DFT results

Task: estimate the HSE06 hybrid DFT result for cubic GaZnScHf (space group F4̄3m).
Answer: formation energy -0.40 eV per atom

Task: estimate the BEEF-vdW result for rhombohedral ZnPdLu₂O₆ (space group R3̄).
Answer: formation energy -2.12 eV per atom

Q: What does r2SCAN meta-GGA give for PdCu7 (space group Fm-3m)?
A: The formation energy is -0.05 eV per atom.

Task: estimate the optB88-vdW result for hexagonal ordered TiAgIn₀.₅Ga₀.₅ (space group P6̄m2) (remark: doubtful: it includes the strain energy of another functional's geometry).
Answer: formation energy -0.02 eV per atom